| crystal | space group | system | theory | remark | result |
|---|---|---|---|---|---|
| single Ga atom on freestanding single-vacancy (SV) graphene, one C atom removed | - | - | HSE06+rVV10 on r²SCAN+rVV10 geometries | the same calculation in r2SCAN+rVV10 missed its lab check | E_b at the lowest-energy site, relative to the free atom (positive = bound) 4.66 eV; energy at the penetration transition state, referenced to the free atom -3.36 eV; lowest-energy-site energy with respect to an adatom on the pristine monolayer -3.66 eV; E_TS for penetration vs. adatom on the pristine sheet -2.36 eV |
| non-crystalline Ta2O5 with 4.7 surface OH groups per square nanometer | - | reaction Ru(tmm)(CO)3 → Ru(tmm)(CO)2* + CO (Ru(tmm)(CO)3 = tricarbonyl(trimethylenemethane)ruthenium) at a full inhibitor layer of acetic acid (bound by AcOH + OH* → C2H3O2* + H2O; 3.9 per nm²), 1.27 nm² cell, gas at 10 Pa | transition-state theory on ωB97M-V//r²SCAN+rVV10 | not checked against measurements; an unconfirmed saddle; one patch of a glass that a learned potential made; the reference layer relaxed to a lower form; the separated products may be too high; the slab has a lower form; with estimated vibrations | log10 of the site-normalized net reaction rate in s⁻¹ at 150 °C, with competing channels neglected -8.4; log10 of the site-normalized net reaction rate in s⁻¹ at 250 °C, with competing channels neglected -6.9; log10 of the site-normalized net reaction rate in s⁻¹ at 350 °C, with competing channels neglected -5.8 |
| Pca2₁ HfO2 with 6.25% Al on cation sites, compensated by vacancies on 1.56% of O sites | - | (111) film at 0% biaxial strain, one quasi-random Hf30Al2O63 cell | r²SCAN+rVV10 | - | mean Born dynamical charge of Al 3.35 e; mean Born dynamical charge of Hf 5.15 e; mean Born dynamical charge of O -2.56 e |
| the aqueous reaction S(O)2(OH)(OOH) + SiH2(GeH3)2 → H2SO4 + SiH2(GeH3)(OGeH3) | - | undissociated molecules at 1 mol/L in pure water, no explicit solvent | LC-ωPBE-D3(BJ)/SMD//B3LYP-D4 | checked against only a few measurements | reaction Gibbs energy Δ_rG at 25 °C -437.5 kJ/mol |
| the reaction WF* + H* → W* + HF* on Si-terminated tetragonal WSi2(112) | - | - | optB88-vdW//rev-vdW-DF2 | this method puts whole depositions too far uphill | surface reaction energy ΔE, each adsorbate in its own cell 2.63 eV |
| rutile SnO2 | P42/mnm | vacancy of Sn next to interstitial H, in its lowest form at each charge | r2SCAN meta-GGA | the supercell may bias an open shell's anisotropy; not checked against measurements | formation energy shift per percent of tensile biaxial (001) strain, q = -2, at E_F = E_V -158 meV/%; dE_f/dε for uniaxial stress ∥ [100] (ε > 0 in tension, q = -2, E_F = E_VBM, min. over orientations) -43 meV/%; max ∂E_form/∂ε for [100] uniaxial stress, tension positive, maximum taken over orientations, charge state q = -2, ε_F = VBM -20 meV/% |
| O-precovered Ru(0001) (0.25 ML, hcp sites, 2×2) | - | N atom (bonded to 2 N, and to 2 Ru of the surface) of intact adsorbed benzotriazole, coverage 0.99 per nm² | PBEsol ΔSCF on r²SCAN+rVV10 geometries | its lab check passed, but had no case like this | binding energy of the N 1s photoemission line (zero at the Fermi level, calibrated using one measured line) 400.65 eV |
| La on the Al site at the 180° domain boundary on the (21-30) plane in wurtzite AlN | - | an IDB* with a kink every 2½ cells, whose step moves those kinks, charge 0, one defect per 82 Å² of wall | r²SCAN+rVV10 | - | minimum La bond length at the lowest-energy domain-wall site 2.27 Å; Bader charge on La at the lowest-energy domain-wall site 1.80 e; shortest lanthanum bond in the energetically preferred domain 2.27 Å; Bader charge on La in the energetically favored domain 1.80 e |
| hydrogen interstitial in melt-quenched amorphous InGaZnO4 (3 K/ps) | - | mean over 3 sites with 1 In + 1 Ga around the hydroxyl's O | HSE06 hybrid DFT | a learned potential made the glass; not checked against measurements | E_m,min for one proton hop to another O, q = +1 0.60 eV |
| alpha-Al2O3 | - | oxygen divacancy (v_O–v_O), charge +2, atom: O with 4 Al at 1.89 to 1.94 Å, 2.4 Å from the defect | PBEsol ΔSCF on r²SCAN geometries | such values missed their lab check | ΔBE(O 1s) vs. defect-free bulk 0.90 eV |
| gas-phase reaction AlCl2(OSiH3) → AlCl2 + OSiH3 | - | - | PBE0-D3(BJ) | not checked against measurements | bond dissociation enthalpy, ΔH_298 523.2 kJ/mol; entropy change of the reaction at 298 K and 1 bar 153 J/(mol K) |
| a shorted capacitor of tetragonal (P4mm) KNbO3 (001) between SrO-ended SrVO3(001) electrodes | - | 17 cation planes thick, ending in NbO2, cubic perovskite SrVO3 strained to fit the film, abrupt single-domain model | r²SCAN+rVV10 | the same calculation in HSE06 missed its lab check; sensitive to the k-mesh; carriers spilled into the film in r2SCAN+rVV10, so barriers and fields reflect a pinned band edge, not the interface | n-type Schottky barrier with polarisation pointing away from the interface -0.26 eV; E_C − E_F at the interface that the polarisation points towards -0.37 eV; depth of the valence-band maximum below the electrode Fermi level (P away from the interface) 2.23 eV; Schottky barrier for holes Φ_Bp (P toward the contact) 2.34 eV |
| gaseous SH(OEt) | - | name: ethoxohydridosulfur | ωB97X-D3(BJ) | - | distance between the central S atom and a coordinating H atom 1.348 Å; S-O internuclear distance 1.646 Å; bond angle ∠(H–S–O) 99 ° |
| monoclinic HfO2 | P2_1/c | hafnium-site sodium (Na_Hf), net spin 1 μB at charge 0 and 0 μB at charge -1, in a metastable form at charge -1 | r2SCAN meta-GGA | such energies were too low in their lab check | vertical emission energy for radiative capture of an electron by the defect in charge state 0 2.27 eV |
| gaseous TaCl4(NMe2) | - | name: tetrachloro(dimethylamido)tantalum | binary-encounter-Bethe (BEB) theory on Hartree-Fock orbitals with an ωB97M-V threshold | not checked against measurements; Hartree-Fock's electronic state may differ from DFT's | total electron impact ionisation cross-section at 10 eV 0.0303 Å²; total electron impact ionisation cross-section at 12 eV 0.339 Å²; total electron impact ionisation cross-section at 15 eV 2.33 Å²; total electron impact ionisation cross-section at 20 eV 7.66 Å²; total electron impact ionisation cross-section at 30 eV 15.2 Å²; total electron impact ionisation cross-section at 50 eV 21.5 Å² |
| a 2-atom Pt cluster on monolayer h-BN | - | unreacted with the surface | r²SCAN+rVV10 | this method missed its lab check | energy of the heaped or upright form less the flat-lying form -0.43 eV |